DFT results

formula & case & method & remark & O 1s BE shift (initial state only) vs. mean O BE of the defect-free film [eV] & change in the atom's initial-state O 1s binding energy on introducing the defect [eV] \\
\hline
a-InGaZnO4 (cooling rate 3 K/ps) & O atom (bonded to 1 In, 1 Ga and 1 Zn; 2.95 Å from the defect) at interstitial H (charge -1; as H on metal; nearest metals Zn at 1.6 Å, Zn at 1.8 Å, Ga at 2.8 Å, Ga at 3.0 Å and In at 3.1 Å) & r²SCAN & not checked against measurements; a learned potential made the glass; usually not the lowest form at this charge; without the cell's charged background, about 0.2 eV higher per unit of positive charge; with the core hole its sign may differ & -0.13 & -0.17 \\